orthorhombic Zr₃Ti₃Au₂ [Pmm2, orthorhombic], neutral V_Au (site 1 of 2), 32-atom simulation cell by r2SCAN -> mean outward shift of the defect site's first shell of neighbours 0.040 Å, largest shift of a host atom 0.132 Å
ZrRhCuIn, (110) film, about 9 Å thick, with Au for the outermost Cu by HSE06 -> calculated band gap 0.0 eV
orthorhombic TaPt [Pmma, orthorhombic], (110) surface plane, d_slab = 9.5 Å by r2SCAN+rVV10 -> density of states within about 0.2 eV of the Fermi level 0.899 states/eV per atom
GaGe2Bi, (110) film, about 8 Å thick by LDA -> work function 4.4 eV